First-principles data

DD-PBE0 on HSE06 geometries run on Si2N2O [Cmc21], Cr on Si's site, charge -2, spin 2, about C1 symmetry finished: total spin population on the Cr atoms = 3.63 electrons, total spin population on the N atoms = 0.18 electrons, total spin population on the O atoms = 0.10 electrons, total spin population on the Si atoms = 0.09 electrons